- A-La2O3, point defect Sb_La, overall spin moment 0 μB when the defect charge is +2, 1 μB when it is +1, metastable arrangement when it is +1: r2SCAN (remark: one charge is never the lowest (negative U); such energies were too low in their lab check) vertical optical ionization energy, electron to the conduction band, initial charge state +1 3.93 eV
- interstitially incorporated Ge in amorphous Hf41Si11N48, relaxed from the largest voids, site-averaged: r2SCAN (remark: not checked against measurements; a learned potential made the glass) incorporation energy with respect to bulk Ge 0.92 eV
- amorphous InGaZnO_x (In/Ga/Zn molar ratio 1/4/1), O atom (bonded to 2 In and 1 Ga; 2.65 Å from the defect) at interstitial H (charge +1; as a hydroxyl; nearest metals Ga at 2.3 Å, In at 2.5 Å, In at 2.5 Å, Ga at 2.6 Å and Ga at 2.8 Å): HSE06 on r2SCAN geometries (remark: such values missed their lab check; a learned potential made the glass) ¹⁷O NMR quadrupolar coupling parameter C_Q 5.02 MHz
- Mo36Si54N10 with an amorphous structure, melt-and-quench structure, atoms held fixed: r2SCAN + Kubo-Greenwood on PBEsol geometries (remark: this method missed its lab check on glasses; the true value may be far higher, owing to localization; glasses richer in Si come out far too low; quenched so fast that a real film may be bonded otherwise; a learned potential made the glass) residual electrical resistivity ρ_res 342 μΩ-cm
- zinc-blende GaP (F-43m, no. 216), point defect Cr_Ga, charge 0, spin 3/2, about C3v symmetry, nucleus: P with 4 Ga at 2.35 to 2.36 Å, 5.9 Å from the atom with the most spin, mean of 3 alike: HSE06 local spin population from Voronoi analysis 0.003 electrons, s-orbital spin population in the atom's PAW sphere 0.001 electrons, local p-channel spin population (PAW-sphere projection) 0.001 electrons
- the aqueous cleavage of the Ti-O bond of Ti(OH)3-OSi(OH)3 (a cluster model of a silicate of Ti) by HF2⁻, 3 further explicit waters, etchant at 1 mol/L, a path on which the metal first binds the new group: ωB97M-V/C-PCM//B3LYP-D4 (remark: this method missed its lab check; the change with temperature is unreliable; the metal has fewer neighbors than in many solids, so may react far more easily than its film; the metal may hold too few waters; ωB97M-V's barriers on metals are below measured ones; forms with a further bridge, which can be much lower, were left out) log10 of the Eyring rate constant per bond (s⁻¹) at 80 °C and 1 M etchant 7.2
- GaN (10-10) facet with one Ga–NH2 bond per top Ga and one N–H bond per top N, reaction N-GaMe2* + N → N-GaMe(CH2)* + NH (hydrogen abstraction by a radical; following N-H* + GaMe3 → N-GaMe2* + CH4; the grafted Ga is bonded to one N and one NH2 of the surface), 0.99 nm² supercell: HSE06-D3(BJ)//r2SCAN+rVV10 (remark: not checked against measurements) barrier height ΔE‡ referenced to the adsorbed reactant state 0.79 eV, energy of the transition state with respect to the infinitely separated reactants 0.72 eV, reverse barrier height measured from the adsorbed product state 0.15 eV, overall barrier for reaction and desorption, taken as the largest uphill energy difference from any earlier to any later state 0.83 eV
- dissociation of adsorbed SiF3N(CH3)2 into adsorbed N(CH3)2 and SiF3 on the (110) surface of tetragonal MoSi2, Mo/Si-terminated: RPBE//rev-vdW-DF2 (remark: DFT didn't follow the whole path; the reactant is unbound in this method, so this means little) E_TS − E_IS, with the adsorbed reactant as initial state 0.60 eV
- β-Si3N4(0001) with 6.0 NH2 and 6.0 NH per nm², reaction N-H* + Cu(acac)2 → N-Cu(acac)* + Hacac (first ligand exchange), 1.50 nm² cell: r2SCAN+rVV10 (remark: the saddle covers only a later part of the step) Bader partial charge of the reacting copper atom at the transition state 1.09 e
- amorphous Ga-Zn oxide (Ga:Zn = 1:1), Ga atom (bonded to 4 O; 3.68 Å from the defect) at an O vacancy (charge +2; the missing O was bonded to 2 Ga and 1 Zn; nearest metals Ga at 1.6 Å, Ga at 2.0 Å, Zn at 2.0 Å, Zn at 3.0 Å and Zn at 3.4 Å): r2SCAN (remark: not checked against measurements; a learned potential made the glass; includes a lasting rearrangement of the glass; without the cell's charged background, about 0.2 eV higher per unit of positive charge; with the core hole its sign may differ) Ga 1s binding energy shift in the initial-state approximation, relative to the Ga mean in the pristine film 0.39 eV, initial-state Ga 1s core-level binding energy shift relative to the same atom in the defect-free structure -0.14 eV
- gas-phase ion-pair formation e⁻ + GeMe2(NMe2) → GeMe2⁻ + NMe2⁺ (rearranged) + e⁻: ωB97M-V//ωB97X-D3(BJ) (remark: not checked against measurements) thermochemical onset at 0 K 7.23 eV
- outward diffusion of hydrogen at the ferromagnetic Ni(100) surface, H at 1.8 at./nm², from its strongest binding site 2.15 to 4.3 Å under the surface to its strongest up to 2.15 Å under it, uncorrected for tunneling: BEEF-vdW + harmonic transition-state theory on rescaled rev-vdW-DF2 geometries and vibrations (remark: the same calculation in rev-vdW-DF2 missed its lab check) rate constant at 200 °C expressed as log₁₀(k/s⁻¹) 7.9, rate constant at 300 °C expressed as log₁₀(k/s⁻¹) 8.8, rate constant at 400 °C expressed as log₁₀(k/s⁻¹) 9.4
- Hf diffusion in bulk hcp Ru: r2SCAN (remark: this method missed its lab check) migration energy of the Hf–vacancy pair on Ru sites 2.36 eV
- Janus monolayer PbGeTe2 of SnS type with Ge–Te in the top sublayer and Pb–Te in the bottom sublayer, relaxed from a polar start: r2SCAN+rVV10 (remark: not checked against measurements; another form is lower than the polar one) VBM vs. top-side vacuum level at fractional position 0.80 along Γ–X, counted from Γ -4.896 eV, conduction band minimum relative to the vacuum above (at 0.06 of the way from Y to S) -3.667 eV
- Pt (Fm-3m, no. 225), Rh_Pt at the (111) CTB: PBEsol on r2SCAN geometries (remark: not checked against measurements) E_seg at the site nearest the fault plane, negative for binding 0.007 eV, segregation energy at the lowest-energy site near the fault (negative = bound) -0.013 eV
- amorphous Ga-Zn oxide (Ga:Zn = 1:5), O atom (bonded to 1 Ga and 2 Zn at 1.84 to 2.00 Å), defect-free, quenched sample 7: LAK on r2SCAN geometries (remark: such values missed their lab check; a learned potential made the glass) ¹⁷O NMR quadrupolar coupling parameter C_Q 3.31 MHz
- interstitial Sc atom in porous organosilicate glass (SiCOH) with two methyls per three Si atoms, in the 0 charge state, mean over the most stable site of each cell: HSE06 on r2SCAN geometries (remark: not checked against measurements; the glass is a bond-switching model) formation energy with μ_Sc set to the energy of an isolated Sc atom -2.44 eV
- amorphous In-Ga-Zn oxide (In:Ga:Zn = 1:3:6), Ga atom (bonded to 4 O; 2.55 Å from the defect) at interstitial H (charge -1; as H on metal; nearest metals Zn at 1.6 Å, Zn at 1.8 Å, Ga at 2.5 Å, Zn at 3.1 Å and In at 3.2 Å): r2SCAN (remark: such values missed their lab check; a learned potential made the glass; usually not the lowest form at this charge) ⁷¹Ga NMR quadrupolar coupling parameter C_Q -19.6 MHz, quadrupolar asymmetry parameter η_Q 0.40
- Cu2O (111) surface, no adsorbates, reaction Cu* + ZrCl4(g) → [1 Zr in Cu's place, with 3 Cl adsorbed]* + CuCl(g) at a top Cu atom (originally bonded to 1 O), 1.24 nm² surface cell: RPBE//r2SCAN+rVV10 (remark: not checked against measurements; a state may be metastable) calculated reaction energy of the conversion reaction -0.27 eV
- reaction Ni(CH2CHCH2)(Cp)* → Ni(cyclo[CCHCHCHCH])(CH2CHCH2)* + H* on Ni-terminated δ-Ni2Si(100) (axes b < a < c) precovered with 4.8 I per nm², surface cell area 1.05 nm²: harmonic transition-state theory on rev-vdW-DF2 (remark: this method missed its lab check on clean surfaces' barriers; the layer rearranges into a higher form than its reference, and a lower one may exist; may be too fast, as any rise to the separated fragments isn't counted) log10 of the forward rate coefficient in s⁻¹ at 200 °C -2.3, log10 of the forward rate coefficient in s⁻¹ at 300 °C 0.2, log10 of the forward rate coefficient in s⁻¹ at 400 °C 1.9, base-10 logarithm of the reaction probability per incident gas molecule at 300 °C, if not blocked by the layer -10.6
- ZrSi2 (Cmcm, no. 63), unsupported (010) film with a thickness of 3.22 nm, made, slab of 21 atomic planes cleaved to leave Si 2.14 Å above the underlying Zr plane on each face, conduction along [001] at 300 K: RPBE on rescaled r2SCAN geometries (remark: not checked against measurements) width-normalized ballistic conductance 16.6 G₀/nm, ballistic conductance per unit area 0.398 ×10¹⁵ S/m², ballistic conductance per unit area normalised by its bulk value 1.04, conductivity ratio σ/σ_bulk assuming equal, constant relaxation times 0.932
- Ni2Al3 (P-3m1, no. 164), vacancy-mediated lithium diffusion, on the Ni sublattice, in a pair with one Ni vacancy: r2SCAN (remark: this method missed its lab check; the whole cell distorts, so it may depend on the cell's size) diffusion activation energy at constant vacancy concentration 2.61 eV
- reaction Co(tmeda)Cl2* → Co(CH3N(CH3)CH2CHN(CH3)CH3)Cl2* + H* on Co(0001), tmeda: tetramethylethylenediamine: r2SCAN+rVV10//rev-vdW-DF2 (remark: this method puts whole depositions too far uphill; a bond is so stretched that an adsorbate may be little more than its pieces) reaction energy at infinite separation of the adsorbed species 1.01 eV
- MoSSe bilayer sliding from AbA BcB to AbA CaC stacking, lower layer S-Mo-Se and upper layer Se-Mo-S from the bottom, 1 GPa out-of-plane compression, bottom-to-top site notation, anions capitalized: rev-vdW-DF2 (remark: not checked against measurements; sensitive to the choice of valence shells) E_barrier for interlayer sliding 21.45 meV per unit cell, sliding energy barrier per unit area 2.377 meV/Å², ideal interlayer shear strength 644 MPa
- amorphous silicon oxycarbide with 9% C and no H (modelled as Si42C10O64), reaction Si-O + CH3OH → Si-OCH3 + H-O of one molecule with one Si-O bond, at one 1.67 Å bond picked for a low transition state, with the attacked Si bonded to 4 O, and the leaving O to 2 Si at an angle of 133° to the bond: r2SCAN+rVV10 (remark: the glass is a bond-switching model) calculated supercell bandgap at the Γ point prior to insertion of the molecule 5.06 eV, calculated Γ-point band gap of the supercell in the pre-reaction complex 5.04 eV, calculated zone-centre energy gap of the cell at the reaction's saddle point 5.10 eV, calculated Γ–Γ gap of the periodic cell in the product configuration 5.16 eV
- α-Al2O3 (R-3c), Ca on Al's site next to Si on Al's site, charge +1, spin 1/2, about C1 symmetry, nucleus: Al with 6 O at 1.80 to 2.01 Å, 2.0 Å from the atom with the most spin: DD-PBE0 on HSE06 geometries (remark: the isotropic part lacks core polarization) isotropic ²⁷Al HFCC -15.9 MHz, ²⁷Al anisotropic hyperfine constant b (A∥ = a + 2b) 0.52 MHz
- rhombohedral BaTiO3, point defect La_Ba: HSE06 (remark: not converged with the cell's size; this method missed its lab check on levels) emission bandwidth at 300 K for hole capture by a center of charge 0 0.71 eV
- the reactant complex of the gas-phase abstraction Hf(CH3O)4 + OH → Hf(CH3O)3(HCHO) + H2O, doublet: ωB97M-V//ωB97X-D3(BJ) (remark: not checked against measurements) relative enthalpy ΔH at 298 K (isolated reactants taken as zero) -96.4 kJ/mol
- Al- and Mo-codoped o-HfO2 (Pca2₁), Al at 12.5% and Mo at 6.25% of the cation sublattice, zero external stress, one Hf26Al4Mo2O64 SQS supercell, one domain, index 1 for the long axis and 3 for the polar axis, pointing along P relative to fluorite: r2SCAN+rVV10 (remark: not checked against measurements) piezoelectric tensor element e33 -1.93 C m⁻², piezoelectric tensor element e31 -3.03 C m⁻², piezoelectric tensor element e32 -1.95 C m⁻², piezoelectric tensor element e15 -0.61 C m⁻², piezoelectric tensor element e24 0.54 C m⁻²
- Si(100)-(2×1), with one I on each dimer atom, etch step (*Si)2(*SiI)SiI + Cl2(g) → (*Si)2SiICl + *SiICl (Cl2 breaking the Si-Si dimer bond), 1.18 nm² cell: r2SCAN+rVV10 (remark: includes the strain of a crowded layer; its k-points omit Γ, so the gap may be too wide) E_HOMO (slab, before reaction, vs. vacuum) -5.53 eV, vacuum-aligned LUMO level of the starting slab -4.13 eV
- aminated monoclinic HfO2(001) (bridging NH2: 3.8 nm⁻², bridging OH: 3.8 nm⁻²), surface Hf atom (bonded to 5 O and N, and to F of the adsorbate; 1.3 Å below the adsorbate-free surface's top heavy atom) beside reacted F2 (split into F (on N) and F (on Hf)), at a coverage of 0.95/nm²: PBEsol ΔSCF on r2SCAN+rVV10 geometries (remark: its lab check passed, but had no case like this; the surface is metastable, as it has a lower form; its calibration, in a metal, may not carry over; other products may be lower; less sure for a transition metal in a compound) Hf 4f7/2 core ionization energy (relative to the vacuum level of the surface with no adsorbate, calibrated using one experimental peak) 20.50 eV
- SnSSe/HfSe2 van der Waals bilayer sliding from AbC AcB to AbC BaC stacking, upper SnSSe layer with S facing HfSe2, Se facing vacuum and Sn in between, sites labeled bottom to top, uppercase for anions and lowercase for cations, strained to the same lattice parameter: r2SCAN+rVV10 (remark: not checked against measurements) in-plane lattice constant 3.742 angstrom, biaxial strain in the HfSe2 layer -0.16 %, biaxial strain of the SnSSe (S-Sn-Se from the bottom) layer 0.16 %, absolute electrostatic potential step across an isolated SnSSe layer on this lattice 0.302 V, Δ(V_vac,top − V_vac,bottom) -96.9 mV, 2D switchable OOP polarization (half the absolute change in dipole moment per area) 0.429 pC/m